DFT results

Q: What does r2SCAN give for intermetallic PaOsSn (space group #189)?
A: The calculated band gap is 0.00 eV.

Task: estimate the PBEsol with the coupling to phonons result for calcium lanthanum silicide (CaLaSi$_4$) (space group #119).
Answer: electronic specific heat coefficient γ 8.13 mJ/(mol K²)

Task: estimate the HSE06 result for (NO2)BrF6 (space group P1).
Answer: calculated min. direct gap 5.76 eV

Task: estimate the r2SCAN result for intermetallic TiWRe$_2$ (space group #225).
Answer: average 700–1350 nm optical absorption per particle volume for a small spherical nanoparticle in water 2.2 μm² per μm³ and average 400–700 nm optical absorption per particle volume for a small spherical nanoparticle in water 9.7 μm² per μm³

Task: estimate the r2SCAN result for Bi$_2$C$_2$O$_{10}$S (space group #113).
Answer: clamped-ion dielectric permittivity ε(∞) 3.00, lowest Γ-point optical vibrational wavenumber 19 1/cm and ω$_{max}$(Γ) with LO–TO splitting 1564 1/cm

Task: estimate the r2SCAN result for Cs2KLi3Sb2 (space group R3m).
Answer: mass per unit volume 3.13 g cm⁻³, formation energy ΔE$_{cp}$ relative to the most competing phases 45 meV atom⁻¹ and crystal binding energy relative to isolated atoms 2.13 eV per atom

Task: estimate the r2SCAN with independent particles and HSE06's gap, where absorption reaches 1 per μm result for B$_2$C$_2$Mg (space group #164) (remark: by direct transitions alone, 1.30 eV above the indirect gap).
Answer: threshold energy hν for an absorption coefficient of 1 per micron 4.20 eV

As measured, AgSbTe2 (Fm-3m) has a band gap of 0.01 eV (very narrow gap, indirect).
Task: estimate the HSE06+D3 result for AgSbTe2 (space group R-3m).
Answer: calculated band gap 0.00 eV

Task: estimate the HSE06 result for anti-Ruddlesden–Popper As$_2$Ba$_4$O.
Answer: calculated min. direct gap 1.25 eV and mass per unit volume 5.16 g cm⁻³

Q: What does r2SCAN+rVV10 give for lead chloride iodide (PbICl) (space group #129)?
A: The lowest optical phonon frequency is 13 1/cm and the ω$_{max}$(Γ) with LO–TO splitting is 221 1/cm.

Task: estimate the r2SCAN result for intermetallic Ca$_3$In (space group #225).
Answer: volume 32.5 Å3/atom

Task: estimate the r2SCAN result for cobalt uranium oxide (Co$_2$UO$_6$) (space group #162).
Answer: net magnetization 0.00 Bohr magnetons per atom

Task: estimate the r2SCAN result for potassium tricyanomethanide (KC$_4$N$_3$) (space group #2).
Answer: static ε$_r$ 3.7

Experiment gives InTe (tetragonal, I4/mcm) a density of 6.29 g/cm³.
Task: estimate the r2SCAN+rVV10 result for indium monotelluride (InTe) (space group #129).
Answer: mass per unit volume 6.53 g cm⁻³, formation energy ΔE$_{cp}$ relative to the most competing phases 153 meV atom⁻¹, crystal binding energy relative to isolated atoms 2.86 eV per atom and electronic density of states at the Fermi level N(E$_F$) 0.43 per eV per atom

Task: estimate the r2SCAN result for KPN2 (space group I-42d).
Answer: net magnetization 0.00 Bohr magnetons per atom

Q: What does r2SCAN give for iridium aluminum silicide (IrAl$_2$Si) (space group #164)?
A: The volume is 14.7 Å3/atom.

Task: estimate the r2SCAN result for KBiF6 (space group R-3).
Answer: net magnetization 0.00 Bohr magnetons per atom

Task: estimate the full matrix elements in PBEsol, on HSE06's bands result for sodium platinum hydride (Na$_2$PtH$_4$) (space group #139).
Answer: hole mobility calculated with full matrix elements 1 cm²/Vs

Q: What does r2SCAN give for BiCHf$_2$ (space group #194)?
A: The ΔH$_f$ is -0.66 eV per atom.

Q: What does r2SCAN+rVV10 give for cesium copper chloride (CsCuCl$_2$) (space group #119)?
A: The volume is 25.8 Å3/atom.

Q: What does HSE06 give for Cs3HgAsS (space group P63mc)?
A: The calculated min. direct gap is 2.13 eV and the calculated band gap with SOC is 1.81 eV.

Task: estimate the HSE06 result for sodium indium sulfide (NaInS$_2$) (space group #166).
Answer: calculated min. direct gap 3.05 eV, mass per unit volume 4.00 g cm⁻³ and formation energy ΔE$_{cp}$ relative to the most competing phases -58 meV atom⁻¹

Q: What does HSE06 with spin-orbit coupling give for Bi$_4$Po$_3$ (space group #166)?
A: The bandgap calculated using HSE06 with SOC is 0.00 eV, the signed inversion gap at the HSE06 level (positive if normal, negative if inverted) is -0.37 eV and the topological gap (HSE06) is 0.00 eV.

Q: What does PBEsol give for magnesium platinum aluminum silicide (MgPt$_4$AlSi) (space group #123)?
A: The mass per unit volume is 13.64 g cm⁻³ and the electronic density of states at the Fermi level N(E$_F$) is 0.21 per eV per atom.

In the lab, SiC (P63mc) shows a hole mass of 1 m_e (6H).
Task: estimate the r2SCAN+rVV10, averaged at 300 K result for moissanite-6H (silicon carbide).
Answer: average effective mass of holes 1.20 m_0

Task: estimate the a thermal average over PBEsol's bands (fitted to HSE06's, with spin-orbit coupling) result for sodium scandium sulfide (NaScS$_2$) (space group #166) (carriers: holes).
Answer: HSE06 hole conductivity mass m*$_{cond}$ 0.790 m_0

Task: estimate the rev-vdW-DF2 result for GeO$_3$Ti (space group #148).
Answer: net magnetization 0.00 Bohr magnetons per atom

Task: estimate the r2SCAN result for HoGa2 (space group P6/mmm).
Answer: r2SCAN resistivity of a square wire of width 8 nm at 300 K 39.2 μΩ cm

Q: What does r2SCAN with independent particles and HSE06's gap, at 589 nm give for zircon-type BNbO$_4$?
A: The real part of the complex refractive index at 589 nm is 2.30.

Q: What does PBEsol, with HSE06's band energies give for hexagonal Li2O2 (space group P63/mmc)?
A: The electron momentum relaxation time is 13 fs, the μ$_e$ (best axis, full e–ph matrix elements) is 54 cm²/Vs, the n-type density-of-states effective mass from HSE06 bands is 1.34 m_0, the product of the electron mobility and the 3/2 power of the relative DOS effective mass is 40 cm²/Vs, the c-axis electron mobility (tetragonal, trigonal or hexagonal) is 54 cm²/Vs and the acoustic-phonon resistivity fraction ρ$_{ac}$/ρ$_{tot}$ for electrons is 5 %.

Task: estimate the r2SCAN+rVV10 result for actinium gallium nitride (Ac$_3$GaN) (space group #221).
Answer: ΔH$_f$ -0.78 eV per atom

Q: What does r2SCAN give for GeP$_3$Pt$_4$Sr$_4$ (space group #4)?
A: The minimum plasma energy ħω_p over all directions is 1.16 eV, the largest principal value of the plasma frequency tensor is 1.70 eV, the RMS Fermi velocity v$_F$,rms is 1.96 10⁵ m/s, the ρλ product is 53.5 10⁻¹⁶ Ω m², the resistivity × electron MFP, best axis is 38.2 10⁻¹⁶ Ω m² and the resistivity–mean free path product along the least favorable axis is 73.1 10⁻¹⁶ Ω m².